DFT results

According to mTASK, HfSnSi4CGe5 in R3 has a DOS within ~0.4 eV of E_F of 0.368 states/eV per atom.

At the GAM level, cubic CoFe₄Nb in #216 (remark: doubtful) shows a formation energy from the elements of 0.10 eV atom⁻¹.